Computed values

Task: estimate the r²SCAN+rVV10 result for (2×1)-reconstructed Si(100) carrying one H on every dimer atom and 5.1 adsorbed HCl/nm² (1.18 nm² cell) (remark: a rebuilt layer, which a real surface needn't reach; this method missed its lab check on level shifts).
Answer: highest occupied level of the slab (relative to vacuum) -5.83 eV and lowest unoccupied level of the slab (relative to vacuum) -4.16 eV

Task: estimate the r²SCAN+rVV10 result for the etch step (*N)2(*NH)Si(NH2) + H2O(g) → (*N)2(*NH)Si(OH) + NH3(g) (H2O replacing NH2) on amorphous Si3N4 slab bearing 4.3 NH2 and 4.3 NH per square nanometer of surface (at the Si that starts bonded to N at 1.71, N at 1.71, N at 1.81 and N at 1.85 Å, whose 1.71 Å bond breaks, 1.16 nm² cell) (remark: one patch of a glass that a learned potential made; one site of one small amorphous model; the surface is metastable, as it has a lower form).
Answer: highest occupied level of the slab (before the step, relative to vacuum) -4.52 eV and lowest unoccupied level of the slab (before the step, relative to vacuum) -0.78 eV

Task: estimate the r²SCAN+rVV10 result for the (101) surface of α-cristobalite SiO2 with 4.9 single silanols per nm², after replacing 1.2 OH per nm² with Cl (1.63 nm² cell).
Answer: highest occupied level of the slab (relative to vacuum) -8.23 eV and lowest unoccupied level of the slab (relative to vacuum) -1.61 eV